HSE06 on r²SCAN geometries predicts that a Ga atom (bonded to 4 O; 3.45 Å from the defect) at an O vacancy holding one H (charge +1; as H on metal; the missing O was bonded to 1 In, 1 Ga and 1 Zn; nearest metals In at 1.7 Å, Zn at 2.1 Å, Ga at 2.4 Å, In at 3.2 Å and In at 3.4 Å) in amorphous indium gallium zinc oxide with an atomic ratio of In:Ga:Zn = 2:3:1 (remark: such values missed their lab check; a learned potential made the glass; includes a lasting rearrangement of the glass) has a nuclear quadrupole coupling constant C_Q of ⁷¹Ga of -14.6 MHz.
r²SCAN with semicore states predicts that a Ga atom (bonded to 4 O at 1.84 to 1.86 Å) (the higher in coupling of 2 such) in amorphous Ga<sub>2</sub>O<sub>3</sub> (pristine structure from quench run 8) (remark: such values missed their lab check; a learned potential made the glass) has a nuclear quadrupole coupling constant C_Q of ⁷¹Ga of 6.9 MHz.
LAK on r²SCAN geometries predicts that a Ga atom (bonded to 4 O; 3.65 Å from the defect) at interstitial H (charge -1; as H on metal; nearest metals Ga at 1.5 Å, Zn at 2.4 Å, Ga at 2.5 Å, Ga at 2.9 Å and Ga at 3.3 Å) in a-Ga-Zn-O (cation ratio Ga:Zn = 2:1) (remark: such values missed their lab check; a learned potential made the glass; usually not the lowest form at this charge) has a nuclear quadrupole coupling constant C_Q of ⁷¹Ga of 13.8 MHz.
r2SCAN meta-GGA gives a Ga atom (bonded to 5 O; 3.80 Å from the defect) at interstitial H (charge -1; as H on metal; nearest metals Ga at 1.7 Å, Ga at 1.9 Å, Ga at 2.7 Å, Ga at 3.3 Å and Ga at 3.4 Å) in a-Ga-Zn-O (cation ratio Ga:Zn = 5:1) (remark: such values missed their lab check; a learned potential made the glass; usually not the lowest form at this charge) a nuclear quadrupole coupling constant C_Q of ⁷¹Ga of -23.4 MHz and a quadrupole asymmetry parameter η of 0.56.
LAK on r²SCAN geometries predicts that a Ga atom (bonded to 4 O at 1.83 to 1.89 Å) (the 3rd highest in coupling of 3 such) in amorphous Ga-Zn oxide (Ga:Zn = 1:1) (defect-free, quenched sample 7) (remark: such values missed their lab check; a learned potential made the glass) has a nuclear quadrupole coupling constant C_Q of ⁷¹Ga of 14.8 MHz.
HSE06 on r²SCAN geometries gives a Ga atom (bonded to 4 O; 3.66 Å from the defect) at an O vacancy with two H 3.6 and 3.9 Å away (charge +2; as one H on metal and a hydroxyl; the missing O was bonded to 1 In and 3 Zn; the metals nearest to the vacant site are Zn at 1.7 Å, Zn at 2.2 Å, Zn at 2.2 Å, In at 2.5 Å and Zn at 3.0 Å) in amorphous indium gallium zinc oxide with an atomic ratio of In:Ga:Zn = 2:1:3 (remark: such values missed their lab check; a learned potential made the glass; the sign means little, as η is near 1) a nuclear quadrupole coupling constant C_Q of ⁷¹Ga of -8.4 MHz.
r²SCAN with semicore states gives a Ga atom (bonded to 4 O at 1.85 to 1.91 Å) (the lower in coupling of 2 such) in amorphous indium gallium zinc oxide with an atomic ratio of In:Ga:Zn = 1:2:1 (pristine structure from quench run 5) (remark: such values missed their lab check; a learned potential made the glass) a nuclear quadrupole coupling constant C_Q of ⁷¹Ga of 21.7 MHz.
LAK on r²SCAN geometries gives a Ga atom (bonded to 4 O; 3.60 Å from the defect) at an O vacancy (charge +2; the missing O was bonded to 2 In and 2 Zn; nearest metals Zn at 2.2 Å, Zn at 2.2 Å, Ga at 2.7 Å, In at 2.8 Å and In at 2.9 Å) in amorphous indium gallium zinc oxide with an atomic ratio of In:Ga:Zn = 1:1:4 (remark: such values missed their lab check; a learned potential made the glass) a nuclear quadrupole coupling constant C_Q of ⁷¹Ga of -28.2 MHz.
LAK on r²SCAN geometries predicts that a Ga atom (bonded to 4 O; 3.82 Å from the defect) (the higher in coupling of 2 such) at interstitial H (charge -1; as a hydroxyl; nearest metals Ga at 2.6 Å, Ga at 2.7 Å, In at 2.7 Å, In at 2.8 Å and In at 3.2 Å) in amorphous indium gallium zinc oxide with an atomic ratio of In:Ga:Zn = 3:1:1 (remark: such values missed their lab check; a learned potential made the glass; metals trap two of the electrons, and in HSE06 such forms are almost never as stable as charge +1) has a nuclear quadrupole coupling constant C_Q of ⁷¹Ga of 7.7 MHz.
LAK on r²SCAN geometries gives a Ga atom (bonded to 4 O; to 5 O without the defect; 2.92 Å from the defect) at an O vacancy holding two H (charge +2; as one H on metal and a hydroxyl; the missing O was bonded to 1 In, 1 Ga and 1 Zn; nearest metals Ga at 2.0 Å, In at 2.2 Å, Zn at 2.2 Å, Ga at 3.2 Å and Ga at 3.8 Å) in amorphous indium gallium zinc oxide with an atomic ratio of In:Ga:Zn = 1:4:1 (remark: such values missed their lab check; a learned potential made the glass) a nuclear quadrupole coupling constant C_Q of ⁷¹Ga of 33.9 MHz.
HSE06 on r²SCAN geometries predicts that a Ga atom (bonded to 6 O; to 5 O without the defect; 3.01 Å from the defect) at an O vacancy holding one H (charge +1; as H on metal; the missing O was bonded to 1 In and 2 Ga; nearest metals Ga at 1.8 Å, Ga at 1.9 Å, In at 2.1 Å, Ga at 3.0 Å and Ga at 3.3 Å) in a-In-Ga-O (cation ratio In:Ga = 1:2) (remark: such values missed their lab check; a learned potential made the glass) has a nuclear quadrupole coupling constant C_Q of ⁷¹Ga of 19.8 MHz.
HSE06 on r²SCAN geometries gives a Ga atom (bonded to 4 O; 2.93 Å from the defect) at interstitial H (charge -1; as H on metal; nearest metals Zn at 1.8 Å, In at 2.0 Å, Zn at 2.6 Å, Ga at 2.8 Å and Ga at 2.9 Å) in amorphous In-Ga-Zn oxide (In:Ga:Zn = 1:3:2) (remark: such values missed their lab check; a learned potential made the glass; usually not the lowest form at this charge) a nuclear quadrupole coupling constant C_Q of ⁷¹Ga of 12.2 MHz.